compound	case	theory	remark	result
amorphous N0.49Si0.46B0.05 (mass density 2.811 g cm⁻³)	-	r²SCAN+rVV10	a learned potential made the glass; this method failed its lab check; its conductivities tend to be low	Allen–Feldman (AF) thermal conductivity at T = 300 K 1.20 W/mK; thermal diffusivity (300 K) 0.595 mm²/s
amorphous Sn0.78Zn0.17Hf0.05O1.83	-	r²SCAN with HSE06's shift	a learned potential made the glass	refractive index at a wavelength of 633 nm 2.074
amorphous B11Cu29Y24Zr36	-	DFT (r2SCAN)	a learned potential made the glass	density 6.122 g/cm3; mean coordination 11.693; average distance between bonded atoms 3.022 Å; formation energy relative to the pure elements -0.075 eV per atom
amorphous C84H11Si5 at 2.723 g/cm³	-	r²SCAN+rVV10	a learned potential made the glass	harmonic cV at 500 K 1.27 J/(g K); harmonic cV at 600 K 1.44 J/(g K)
amorphous SiAlBOxNy (Si:Al:B = 63:28:9, O:N = 63:37)	-	r²SCAN+rVV10	a learned potential made the glass	speed of sound (longitudinal) 7.84 km s⁻¹; vT 4.47 km s⁻¹
amorphous Zn0.53Sn0.3Si0.17O1.47	-	r²SCAN+rVV10	a learned potential made the glass	density 5.45 g/cm3
amorphous Si0.71Na0.19Al0.1O1.665	-	r²SCAN+rVV10	a learned potential made the glass; the cells have voids; this method failed its lab check; its conductivities tend to be low	Allen-Feldman thermal conductivity at 100 K 0.418 W/mK; Allen-Feldman thermal conductivity at 150 K 0.576 W/mK; Allen-Feldman thermal conductivity at 200 K 0.685 W/mK; Allen-Feldman thermal conductivity at 250 K 0.764 W/mK; Allen-Feldman thermal conductivity at 400 K 0.905 W/mK; Allen-Feldman thermal conductivity at 500 K 0.956 W/mK
amorphous Se40Si29Te31	-	r²SCAN+rVV10	a learned potential made the glass	density 3.821 g/cm3; Young's modulus of elasticity 12.334 GPa; mean coordination 2.593; average distance between bonded atoms 2.408 Å; formation energy relative to the pure elements -0.225 eV per atom
amorphous B55C28N17 (mass density 2.530 g cm⁻³)	-	r²SCAN+rVV10	a learned potential made the glass; this method failed its lab check; its conductivities tend to be low	Allen-Feldman thermal conductivity at 100 K 0.454 W/mK; Allen-Feldman thermal conductivity at 150 K 0.848 W/mK; Allen-Feldman thermal conductivity at 200 K 1.24 W/mK; Allen-Feldman thermal conductivity at 250 K 1.58 W/mK; Allen-Feldman thermal conductivity at 400 K 2.28 W/mK; Allen-Feldman thermal conductivity at 500 K 2.54 W/mK
amorphous Hf0.63Al0.23Zr0.14O1.885	-	DFT (r2SCAN)	a learned potential made the glass	static relative permittivity εr 17.475
amorphous B61C21N18 (mass density 2.033 g cm⁻³)	-	r²SCAN+rVV10	a learned potential made the glass; this method failed its lab check; its conductivities tend to be low	Allen–Feldman (AF) thermal conductivity at T = 300 K 1.44 W/mK; thermal diffusivity (300 K) 0.719 mm²/s
amorphous As40Ge29Te31	-	r²SCAN with HSE06's shift	a learned potential made the glass; this method failed a lab check: Tauc gap, between like materials	calculated Tauc gap 0.523 eV
amorphous Ge30Se70	-	r²SCAN+rVV10	a learned potential made the glass; this method failed its lab check; its conductivities tend to be low	Allen-Feldman thermal conductivity at 600 K 0.150 W/mK
amorphous Sn78In22 oxide	-	r²SCAN with HSE06's shift	a learned potential made the glass	refractive index at a wavelength of 633 nm 2.077
amorphous SiO2	O vacancy	hybrid DFT (HSE06)	this method missed its lab check; a learned potential made the glass; HSE06 spreads holes too much in silica; often inside a band	σ[ε_vert(+1→+2) − E_VBM] over sites 0.95 eV; σ[ε_vert(0→+1) − E_VBM] over sites 0.07 eV
amorphous Ti0.18Si0.09Te0.73O2	-	r²SCAN with HSE06's shift	a learned potential made the glass	calculated Tauc gap 3.501 eV; refractive index at a wavelength of 633 nm 2.166
amorphous Sb59Te41	-	r²SCAN+rVV10	a learned potential made the glass	harmonic cV at 100 K 0.170 J/(g K); harmonic cV at 150 K 0.186 J/(g K); harmonic cV at 200 K 0.192 J/(g K); harmonic cV at 250 K 0.195 J/(g K); harmonic cV at 300 K 0.197 J/(g K); harmonic cV at 400 K 0.199 J/(g K)
amorphous Fe68Si16Zr16	-	DFT (r2SCAN)	a learned potential made the glass; this method failed its lab check	lattice thermal conductivity κL at 300 K 0.72 W/mK
amorphous ZrO2	S on O's site, mean over sites, Fermi level at the valence band's top, against orthorhombic S8 and O2 molecules	DFT (r2SCAN)	the same calculation in HSE06 failed its lab check; a learned potential made the glass	formation energy of the +2 charge state 0.98 eV; formation energy of the +1 charge state 3.32 eV; formation energy of the 0 charge state 4.50 eV; formation energy of the -1 charge state 8.28 eV
amorphous Si0.4N0.4O0.2	Cl_{O} defect, mean over sites	DFT (r2SCAN)	the same calculation in HSE06 failed its lab check in oxides; a learned potential made the glass	(+1/0) level relative to the valence band maximum 2.22 eV; (0/−1) level relative to the valence band maximum 2.10 eV; (+1/−1) level relative to the valence band maximum 2.16 eV
amorphous B39H35N26 at 1.960 g/cm³	-	r²SCAN+rVV10	a learned potential made the glass	harmonic cV at 500 K 1.74 J/(g K); harmonic cV at 600 K 1.96 J/(g K)
amorphous B19.2Co36Fe36Nb4Si4.8	-	DFT (r2SCAN)	a learned potential made the glass	harmonic cV at 100 K 0.227 J/(g K); harmonic cV at 150 K 0.323 J/(g K); harmonic cV at 200 K 0.382 J/(g K); harmonic cV at 250 K 0.419 J/(g K); harmonic cV at 300 K 0.444 J/(g K); harmonic cV at 400 K 0.472 J/(g K)
amorphous O0.75W0.25	Ag_{i} defect	hybrid DFT (HSE06)	this method missed its lab check; a learned potential made the glass	σ[ε_vert(+2→+1) − E_VBM] over sites 0.18 eV
amorphous Ga8In20S66Se6	-	r²SCAN+rVV10	a learned potential made the glass	density 3.551 g/cm3; Young's modulus of elasticity 28.225 GPa; mean coordination 3.127; average distance between bonded atoms 2.431 Å; formation energy relative to the pure elements -0.396 eV per atom